DFT-PBEsol gives hafnium on the bismuth site in Ba2BiSbO6 (C2/m) (1 in every 4 substituted) a substitution energy E_sub of -5.46 eV. PET-OMAD-S (machine-learned potential) predicts that silver on the palladium site in A15 V3Pd (Pm-3n) (1 in every 8 substituted) has a substitution energy E_sub of 1.75 eV. DFT-HSE06 gives Cs substituting for Ba (site 1 of 2) in Ba2ZnO3 (C2/c) (1 in 8) (remark: doubtful: it includes the strain energy of another functional's geometry) a substitution energy E_sub of 4.95 eV. DFT-HSE06 predicts that bromine on the selenium site in MgCd3SeTe3 (Amm2) (1 in every 4 substituted) (remark: doubtful: it includes the strain energy of another functional's geometry) has a substitution energy E_sub of 0.99 eV. PET-OMAD-S (machine-learned potential) predicts that cadmium on the copper site in Pt3AgCu2Al2 (Pmmm) (1 in every 8 substituted) has a substitution energy E_sub of 0.58 eV. r2SCAN+D3(BJ) predicts that Sb substituting for S in K2WO3S (P-1) (1 in 4) has a substitution energy E_sub of 3.71 eV. r2SCAN+D3(BJ)-ATM predicts that sulfur on the oxygen site (site 1 of 4) in Ba2MgO3 (C2/c) (1 in every 12 substituted) has a substitution energy E_sub of 2.30 eV. DFT-r2SCAN predicts that Cr substituting for Ta in Ta2GaC MAX phase (P63/mmc) (1 in 16) has a substitution energy E_sub of 1.50 eV. DFT-PBEsol gives Ge substituting for As in In6P4AsSb (P3m1) (1 in 4) (remark: doubtful) a substitution energy E_sub of 0.78 eV. DFT-HSE06 gives Cr substituting for Ti in rock-salt TiN (Fm-3m) (1 in 16) a substitution energy E_sub of 2.38 eV. DFT-PBEsol gives cadmium on the indium site (site 1 of 2) in CsInBr3 (R-3) (1 in every 6 substituted) a substitution energy E_sub of 0.07 eV. r2SCAN+SOC gives lead on the niobium site in α-NbPd3 (1 in every 9 substituted) (remark: doubtful: it includes the strain energy of another functional's geometry) a substitution energy E_sub of 0.93 eV.